Compound, Symmetry, System, measured, Method, Calculated VBM–CBM gap [eV]
InNZr3, "Pm-3m, no. 221", -, -, AM05, 0.00
CdPb3S4, "P4/mmm, no. 123", P4/mmm site ordering, -, HSE, 0.73
CuNiO2, Pmmm, -0.5% uniaxial strain along [010], CuNiO2 (phase not stated): band gap = 2.4 eV (sol-gel film on p-Si), HISS, 0.00
hcp elemental ruthenium, -, uniaxial strain ∥ [11-20]: -0.75%, "unstrained Ru (hexagonal, P63/mmc): band gap = 0 eV (a metal, no gap)", WC, 0.00